thermal ALD of Cu on Cu(111) from Cu(P(CH3)3)(acac), then N2H4, doses: 10 Pa for 2 s then 100 Pa for 10 s, with 5 s purges, acac: acetylacetonate | a mean-field microkinetic model on rev-vdW-DF2 (worse than guessing on published processes) (remark: this model missed its lab check; the model has no sink for the precursor's carbon, so any that stays limits growth; unlimited, CVD-like growth from an endless supply of gas, with solid C favoured) | net Cu atom uptake per ALD cycle at 400 °C 50 atoms/nm²